Calculated properties

With r2SCAN, we obtain for Ca3Rh2Ga9 [Immm] an average atomic basin volume of calcium from Bader analysis of 13.3 Å3, an average atomic basin volume of rhodium from Bader analysis of 20.9 Å3 and an average atomic basin volume of gallium from Bader analysis of 19.1 Å3.
With r2SCAN+rVV10, we obtain for CsEu$_2$I$_5$ [P2$_1$/c, no. 14] an average atomic basin volume of cesium from Bader analysis of 38.1 Å3, an average atomic basin volume of europium from Bader analysis of 22.5 Å3 and an average atomic basin volume of iodine from Bader analysis of 48.0 Å3.
With r2SCAN, we obtain for Sr3Nb2O8 [R-3m] an energy offset between the first and second valence bands of 0.02 eV.
Calculations on CrMn$_2$GaC [P4/mmm, no. 123] with r2SCAN yield an average Cr Bader charge of 0.77 e, an average Mn Bader charge of 0.70 e, an average Ga Bader charge of -0.44 e and an average C Bader charge of -1.74 e.
Calculations on NaPtO3 [R-3] with r2SCAN yield a spin polarization P of the electric current of -99 %.
Calculations on LaNiPdGa$_2$ [P4/nmm, no. 129] with r2SCAN yield an interband contribution to ε$_2$ at 3 eV of 9.8 and an interband contribution to ε$_2$ at 5 eV of 7.0.
With r2SCAN, we obtain for TaNb$_2$Tc$_3$ [P4/mmm, no. 123] a Ta 5d orbital occupancy per atom of 3.8, an occupied Ta 5d band centre relative to E$_F$ of -3.09 eV, a Nb 4d orbital occupancy per atom of 4.1, an occupied Nb 4d band centre relative to E$_F$ of -3.01 eV, a Tc 4d orbital occupancy per atom of 6.1 and an occupied Tc 4d band centre relative to E$_F$ of -2.78 eV.
With r2SCAN, we obtain for Sr$_2$Cu$_3$ZnSn$_4$ [P$\bar{4}$m2, no. 115] a Sr 4d contribution to N(E$_F$) in states per eV per Sr atom of 0.33, a Cu 3d contribution to N(E$_F$) in states per eV per Cu atom of 0.13, a Zn 3d contribution to N(E$_F$) in states per eV per Zn atom of 0.013, a Sn 5s contribution to N(E$_F$) in states per eV per Sn atom of 0.057 and a Sn 5p contribution to N(E$_F$) in states per eV per Sn atom of 0.52.
With r2SCAN, we obtain for K$_3$AuO$_2$ [P4$_2$/mnm, no. 136] a distance to the convex hull of 12 meV atom⁻¹, an energy of cohesion of 3.10 eV/atom, a mass density of 4.30 g/cc and a spin-orbit-corrected formation energy per atom of -1.153 eV/atom.
With r2SCAN, we obtain for MnFeZn$_4$ [P4/mmm, no. 123] a net magnetization of 1.07 μB per atom.
With r2SCAN, we obtain for HfZr$_3$Fe$_4$ [P4/mmm, no. 123] a ρλ along the worst axis of 23.8 ×10⁻¹⁶ Ω m².
With r2SCAN, we obtain for RbCa$_2$IO$_6$ [Pnnm, no. 58] a ΔH$_f$ of -1.92 eV/atom.
With r2SCAN+U shifted to the HSE06 gap, we obtain for UZr2F11 [Ibam] a calculated E$_{onset}$ − E$_g$ of 0.05 eV, an absorption threshold for vertical transitions at α = 10 μm⁻¹ of 2.48 eV, a direct optical absorption coefficient α at λ = 589 nm of 1.4 per μm and a theoretical maximum power conversion efficiency of a 0.5 μm thick solar cell from direct absorption of 18.1 %.
Calculations on Hf$_2$Co$_3$Si$_4$ [Pbcn, no. 60] with r2SCAN yield a mass density of 9.17 g/cc.
With r2SCAN, we obtain for Sc$_4$IrZn$_2$Al [R$\bar{3}$m, no. 166] a second-order elastic constant C$_{11}$ of 176 GPa, a second-order elastic constant C$_{12}$ of 73.6 GPa, a second-order elastic constant C$_{13}$ of 44.2 GPa, a second-order elastic constant C$_{33}$ of 221 GPa, a second-order elastic constant C$_{44}$ of 47.2 GPa and a second-order elastic constant C$_{14}$ of -21.9 GPa.
With r2SCAN, we obtain for Sc$_6$Zn$_2$In [Immm, no. 71] a reflectance at 450 nm of 45 %, a reflectance at 550 nm of 48 %, a reflectance at 633 nm of 56 % and a reflectance at 650 nm of 58 %.